DFT results

At the ωB97X-D3(BJ) level, Ga(C2H5)2Cl + HCl → Ga(C2H5)Cl2 + C2H6 (gas-phase protonolysis) shows a r_Ga–Cl (new bond in product 1) of 2.13 angstrom, a Mayer's bond order for the new gallium-chlorine bond in the first-listed product of 1.12, a Hirshfeld partial charge on the Ga atom of the first product of 0.51 e, a r_H–C (new bond in product 2) of 1.10 angstrom and a Mayer bond index for the H-C bond formed in the second product of 0.98.